{"formula": "reaction of one gaseous NiCl2 with one gaseous SiH4 to give solid nickel plus one gaseous SiCl2 and 2 gaseous H2", "xc": "ωB97M-V with measured sublimation enthalpies", "remark": "this method missed its lab check", "ΔH_rxn(298 K) [eV]": -1.39}